Formula & Functional & Remark & Result \\
\hline
gas-phase reaction GaEt3(PH3) → GaEt3 + PH3 & a collision-limit estimate on CCSD(T)//PBE0-D3(BJ) & not checked against measurements; at the collision or kT/h limit & upper bound on log10(k∞/s⁻¹) at 200 °C 13.0 \\
gas-phase reaction WCl5(NHtBu) → WCl5 + NHtBu & a collision-limit estimate on CCSD(T)//PBE0-D3(BJ) & not checked against measurements; spin-orbit coupling is treated only roughly & upper bound on log10(k∞/s⁻¹) at 200 °C -4.6; upper bound on log10(k∞/s⁻¹) at 300 °C -0.4; upper bound on log10(k∞/s⁻¹) at 400 °C 2.6 \\